ordered W₀.₅Mo₀.₅Te₂, two-dimensional structure by Stillinger-Weber (force field) => average two-dimensional elastic modulus E2D 82.17 N/m
SnCl₂, two-dimensional structure by DFT (r2SCAN) => average two-dimensional elastic modulus E2D 16.25 N/m